First-principles data

Formula  Case  Theory  Remark  EF relative to the VBM (ps = 3×10¹³ cm⁻²) [meV]  EF relative to the VBM (ps = 1×10¹³ cm⁻²) [meV]  EF relative to the VBM (ps = 0.3×10¹³ cm⁻²) [meV]  Fermi energy minus conduction-band-edge energy for a 2D electron concentration of 0.3×10¹³ cm⁻² [meV]  Fermi energy minus conduction-band-edge energy for a 2D electron concentration of 1×10¹³ cm⁻² [meV]  Fermi energy minus conduction-band-edge energy for a 2D electron concentration of 3×10¹³ cm⁻² [meV]
rhombohedral-stacked WSe2 bilayer in the AbA BcB configuration  bottom-up stacking notation, uppercase anions, clamped-ion calculation with symmetric dual-gate doping and 300 K carriers  r2SCAN+rVV10  not checked against measurements; rough if the carriers fill a light pocket  -55  -3  36  -74  -41  -5
vertical heterojunction of single-layer MoSe2 over single-layer WSe2 in parallel AbA BcB stacking  stacking written from the bottom layer up, anion sites capitalized, lattice mismatch fully accommodated by strain, field-effect doping with two symmetric gates, 300 K electronic temperature, no relaxation upon doping  rev-vdW-DF2  not checked against measurements; rough if the carriers fill a light pocket  -47  2  40  -71  -38  -3
2L WSSe (SeWS–SWSe, AbA BcB stacking)  bottom-up stacking notation, uppercase anions, clamped-ion calculation with symmetric dual-gate doping and 300 K carriers  rev-vdW-DF2 with spin-orbit coupling  not checked against measurements; rough if the carriers fill a light pocket  -90  -20  23  -49  -13  30
a parallel bilayer of MoS2 in AbA BcB stacking  sites lettered from the bottom, anions in capitals, doped by two symmetric gates, carriers at 300 K, atoms held fixed  rev-vdW-DF2 with spin-orbit coupling  not checked against measurements; rough if the carriers fill a light pocket  -65  -7  33  -65  -31  4
4-layer-thick WS2 sheet with an AbA-BcB-CaC-AbA stacking arrangement  bottom-up stacking notation, uppercase anions, clamped-ion calculation with symmetric dual-gate doping and 300 K carriers  rev-vdW-DF2  not checked against measurements; rough if the carriers fill a light pocket  -93  -23  20  -77  -44  -11
α-In2Se3-type In2S3 bilayer with AcBbA BcCaB stacking and the fourfold-coordinated cations of both layers next to the interface  bottom-up stacking notation, uppercase anions, clamped-ion calculation with symmetric dual-gate doping and 300 K carriers  rev-vdW-DF2 with spin-orbit coupling  not checked against measurements; rough if the carriers fill a light pocket  41  70  101  31  98  295
bilayer van der Waals heterostructure of WS2 on MoS2 with parallel alignment and AbA CaC stacking order  stacking written from the bottom layer up, anion sites capitalized, lattice mismatch fully accommodated by strain, field-effect doping with two symmetric gates, 300 K electronic temperature, no relaxation upon doping  rev-vdW-DF2 with spin-orbit coupling  not checked against measurements; rough if the carriers fill a light pocket  -69  -9  31  -53  -27  8
3-layer stack of H-MoTe2 in AbA BcB CaC stacking  bottom-up stacking notation, uppercase anions, clamped-ion calculation with symmetric dual-gate doping and 300 K carriers  DFT-LDA  not checked against measurements; rough if the carriers fill a light pocket  13  42  75  -71  -38  -3
a 3-layer stack of InSe in AbbA BccB CaaC stacking  sites lettered from the bottom, anions in capitals, doped by two symmetric gates, carriers at 300 K, atoms held fixed  DFT-LDA  not checked against measurements; rough if the carriers fill a light pocket  15  51  84  73  155  431
a parallel bilayer of MoSe2 in AbA BcB stacking  sites lettered from the bottom, anions in capitals, doped by two symmetric gates, carriers at 300 K, atoms held fixed  rev-vdW-DF2 with spin-orbit coupling  not checked against measurements; rough if the carriers fill a light pocket  -43  5  42  -62  -29  6
2L α-In2Se3 (AbBcA/BaCcB, tetrahedral sides outward)  bottom-up stacking notation, uppercase anions, clamped-ion calculation with symmetric dual-gate doping and 300 K carriers  rev-vdW-DF2  not checked against measurements; rough if the carriers fill a light pocket  35  64  95  70  149  378
2L MoSSe (SMoSe–SeMoS, AbA BcB stacking)  bottom-up stacking notation, uppercase anions, clamped-ion calculation with symmetric dual-gate doping and 300 K carriers  r2SCAN+rVV10  not checked against measurements; rough if the carriers fill a light pocket  -47  3  40  -79  -46  -13
AbC/AcB structure of antiparallel (AP) bilayer HfS2  bottom-up stacking notation, uppercase anions, clamped-ion calculation with symmetric dual-gate doping and 300 K carriers  DFT-LDA  not checked against measurements; rough if the carriers fill a light pocket  -104  -33  17  -58  -24  13